| crystal | space group | theory | remark | B0 [GPa] |
|---|---|---|---|---|
| cubic Cl₆KV | F4̄3m, #216 | MACE-MPA-0 (machine-learned potential) | - | 6 |
| monoclinic Fe₃La₂Si₆Y | C2/m, #12 | DFT-PBEsol | - | 129 |
| tetragonal AlMg₃Rh₄ | P4/mmm, #123 | PET-OMat-S (machine-learned potential) | - | 126 |
| cubic CaInPbSc | F4̄3m, #216 | optB88-vdW | - | 46 |
| monoclinic Cd₃PbSSe₃ | Cm, #8 | DFT-PBEsol | - | 41 |
| rhombohedral AgRhTe₂ | R3̄m, #166 | DFT (r2SCAN) | - | 66 |
| orthorhombic AuKRbSb | Ama2, #40 | MACE-MPA-0 (machine-learned potential) | - | 18 |
| cubic Al₈Pd₃Pt | Pm3̄m, #221 | DFT-PBEsol | - | 125 |
| tetragonal Cr₂La₂O₃Se₂ | I4/mmm, #139 | PET-OMat-S (machine-learned potential) | not the ground state | 73 |
| orthorhombic CN₂Nb₃Ti | Immm, #71 | DFT-PBEsol | - | 268 |
| tetragonal ordered Sr₀.₅Ca₀.₅S₃ | P4̄, #81 | PET-OMAD-S (machine-learned potential) | - | 48 |
| tetragonal BeCdSb₄Sn₂ | I4̄2m, #121 | MACE-MPA-0 (machine-learned potential) | - | 47 |